Within PBE, thortveitite-type In₂Ge₂O₇ in C2/m (-1.6% strain applied along the [100] axis) is found to have a longest distance from In to its first shell of neighbours of 2.225 Å and a mean transverse strain of 0.622 %. Ga₃InPAs₃ in Pm (-2.25% strain applied along the [010] axis) was studied in PBEsol, where its longest distance from In to its first shell of neighbours equals 2.580 Å and its mean transverse strain equals 0.539 %. Within r2SCAN, GaInZnTe₄ in C2 (-1.5% (001) biaxial strain) is found to have a longest distance from In to its first shell of neighbours of 2.803 Å and a strain normal to the (001) plane of 0.681 %. AlGaInAs₃ in Imm2 (+3% (100) biaxial strain) was studied in PBE, where its longest distance from In to its first shell of neighbours equals 2.695 Å and its strain normal to the (100) plane equals -1.544 %. InGe₂TaTe₈ in Cm (-0.75% strain applied along the [010] axis) was studied in PBE+D3(BJ), where its longest distance from In to its first shell of neighbours equals 2.989 Å and its mean transverse strain equals 0.197 %. Within PBE, InSc₂N₃ in C2/m (+1.6% (001) biaxial strain) is found to have a longest distance from In to its first shell of neighbours of 2.375 Å and a strain normal to the (001) plane of -1.160 %. Within PBE+D3(BJ), In₃Se₂S in Cm (-1% (100) biaxial strain) is found to have a longest distance from In to its first shell of neighbours of 2.793 Å and a strain normal to the (100) plane of 0.648 %. Within LDA, InAlSc₈N₁₀ in P2/m (+1.5% (001) biaxial strain) is found to have a longest distance from In to its first shell of neighbours of 2.270 Å and a strain normal to the (001) plane of -0.737 %. InGaAl4P6 in C222 (-1.5% uniaxial strain along [010]) was studied in PBEsol, where its longest distance from In to its first shell of neighbours equals 2.512 Å and its mean transverse strain equals 0.514 %. Within PBE, Al₅InP₆ in Cm (-1% strain applied along the [010] axis) is found to have a longest distance from In to its first shell of neighbours of 2.552 Å. In8SeS4Te3 in Cmm2 (+1.5% uniaxial strain along [001]) was studied in PBEsol, where its longest distance from In to its first shell of neighbours equals 4.269 Å and its mean transverse strain equals -0.257 %. In3AlP2As2 in Pmm2 (+3% biaxial strain in the (001) plane) was studied in PBE, where its longest distance from In to its first shell of neighbours equals 2.672 Å and its strain normal to the (001) plane equals -3.206 %. ordered InP₀.₄As₀.₆ in Imm2 (-0.75% (010) biaxial strain) was studied in r2SCAN, where its longest distance from In to its first shell of neighbours equals 2.639 Å and its strain normal to the (010) plane equals 0.524 %. NiIn4 in Ccce was studied in PBE, where its longest distance from In to its first shell of neighbours equals 3.162 Å. In₃NP₂ in Pm (-0.8% (001) biaxial strain) was studied in r2SCAN (remark: doubtful: the result may have an error that comes from the set-up or the analysis), where its longest distance from In to its first shell of neighbours equals 2.585 Å. Within PBEsol, In₅AlAs₆ in Cm (-2% strain applied along the [010] axis) is found to have a longest distance from In to its first shell of neighbours of 2.641 Å and a mean transverse strain of 0.586 %. Al₂GaInO₆ in Cm (-2% strain applied along the [100] axis) was studied in PBEsol, where its longest distance from In to its first shell of neighbours equals 2.187 Å and its mean transverse strain equals 0.557 %. Within PBEsol, AlGaIn₂As₄ in Pmm2 (-1.6% (100) biaxial strain) is found to have a longest distance from In to its first shell of neighbours of 2.600 Å and a strain normal to the (100) plane of 1.163 %. Cu₃In₂YO₆ in C2/m (+1.2% strain applied along the [001] axis) was studied in PBEsol, where its longest distance from In to its first shell of neighbours equals 2.194 Å and its mean transverse strain equals -0.549 %. In₂AlSc₅N₈ in P2 (-1.5% (001) biaxial strain) was studied in PBEsol, where its longest distance from In to its first shell of neighbours equals 2.396 Å and its strain normal to the (001) plane equals 0.716 %. Al₂In₃As₂Sb₃ in Imm2 (-3% strain applied along the [001] axis) was studied in PBE, where its longest distance from In to its first shell of neighbours equals 2.821 Å and its mean transverse strain equals 1.019 %. Al₂Ga₂InN₅ in Cm (+0.8% strain applied along the [001] axis) was studied in PBEsol, where its longest distance from In to its first shell of neighbours equals 2.143 Å and its mean transverse strain equals -0.284 %. Ba5In4S7Te4 in Imm2 (+2% biaxial strain in the (001) plane) was studied in PBEsol, where its longest distance from In to its first shell of neighbours equals 2.810 Å and its strain normal to the (001) plane equals -1.583 %. Within PBEsol, In2TlGaTe4 in I222 (-1.2% biaxial strain in the (100) plane) is found to have a longest distance from In to its first shell of neighbours of 3.535 Å and a strain normal to the (100) plane of 0.670 %. Within PBE+D3(BJ), InCuBr₄ in C2/m (at 1.5 GPa) is found to have a longest distance from In to its first shell of neighbours of 2.736 Å and a change in volume of -5.967 %. InI3 in P21/c (+1.5% biaxial strain in the (001) plane) was studied in r²SCAN+D3(BJ), where its longest distance from In to its first shell of neighbours equals 2.865 Å and its strain normal to the (001) plane equals -1.491 %. InSc₂Y₉N₁₂ in C2/m (+3% strain applied along the [001] axis) was studied in PBE, where its longest distance from In to its first shell of neighbours equals 2.468 Å and its mean transverse strain equals -0.538 %. ordered In₀.₅Ga₀.₅N in Cm (+0.8% strain applied along the [100] axis) was studied in PBE, where its longest distance from In to its first shell of neighbours equals 2.202 Å and its mean transverse strain equals -0.213 %. In₂O₃ in C2/m (+1% strain applied along the [001] axis) was studied in PBEsol, where its longest distance from In to its first shell of neighbours equals 2.320 Å and its mean transverse strain equals -0.369 %. ordered In₀.₅Ga₀.₅P in Pmn2₁ (+1% strain applied along the [100] axis) was studied in PBEsol, where its longest distance from In to its first shell of neighbours equals 2.546 Å and its mean transverse strain equals -0.251 %. Sn₂InAg₅ in Pmm2 (+1.6% (010) biaxial strain) was studied in PBE, where its longest distance from In to its first shell of neighbours equals 3.302 Å and its strain normal to the (010) plane equals -2.021 %. InGa6AlN8 in Pm (+0.5% biaxial strain in the (010) plane) was studied in PBEsol, where its longest distance from In to its first shell of neighbours equals 2.141 Å and its strain normal to the (010) plane equals -0.327 %.